When the Au-Cu-In compound Au9CuIn2 (P4/mmm) is calculated with DFT (r2SCAN), the density of states within about 0.4 eV of the Fermi level is 0.306 states/eV per atom.
We ran hybrid DFT (HSE06) on a neutral Ir vacancy (7-fold site) in La3Ir7Cu2 (C2/m) (36-atom cell) and found that its density of states within about 0.4 eV of the Fermi level is 0.466 states/eV per atom.